Calculated properties

Formula & Space group & System & Functional & Volume per atom [Å3/atom] \\
\hline
monoclinic Ba$_2$BiO$_6$Ta & - & +1% uniaxial strain along [001] & PBEsol & 16 \\
CdGe$_2$I$_6$ & No. 12 & - & r2SCAN+rVV10+SOC & 36 \\